First-principles data

Compound & Space group & System & Method & Lowest zone-centre optic mode frequency (negative when imaginary) [cm-1] \\
\hline
ordered Cd$_{0.5}$Hg$_{0.25}$Zn$_{0.25}$Se & P3m1 & - & SevenNet-0 (machine-learned potential) & 23.77 \\
LaSc$_{2}$N$_{3}$ & P-3m1 & - & PET-OMAD-S (machine-learned potential) & 48.68 \\
Hg2SeTe & P3m1 & +2% uniaxial strain along [11-20] & SevenNet-0 (machine-learned potential) & 16.63 \\
Ba$_{3}$ZnP$_{2}$S & P4/mmm & at 1.5 GPa & DFT (PBE) & 29.32 \\
PbSiC$_{2}$ & P3m1 & - & DFT (PBEsol) & 136.1 \\
ordered Cd$_{0.5}$Zn$_{0.5}$Se & Pmn2$_{1}$ & - & DFT (PBE) & 37.23 \\
AlCu & P-6m2 & - & DFT-LDA & 180.7 \\
tetragonal LaOBiS$_{2}$ & - & -0.75% uniaxial strain along [110] & PBE+D3(BJ) & -27.73 \\